Computed values

CsTlSc2S4 (P-6m2) | DFT (r2SCAN) | energy above the convex hull: 8 meV/atom | cohesive energy: 4.61 eV atom⁻¹ | mass density: 4.70 g/cm³ | formation energy with SOC: -1.761 eV atom⁻¹
Sr5Ge3 (I4/mcm) | DFT (r2SCAN) | reflectance trough wavelength: 720 nm | R_min at the reflectivity dip: 36 %
Sc3MgAl (Cmcm) | DFT (r2SCAN) | modulus of rigidity: 40.9 GPa | modulus of elasticity in tension: 101 GPa | ν: 0.24 | mass density: 2.83 g/cm³ | inverse volume compressibility: 64.2 GPa | universal anisotropy index A^U: 3.3
BaSn2VF8 (P-1) | r²SCAN+U | average Bader volume per Ba atom: 24.3 Å3 | average Bader volume per Sn atom: 21.6 Å3 | average Bader volume per V atom: 11.0 Å3 | average Bader volume per F atom: 14.6 Å3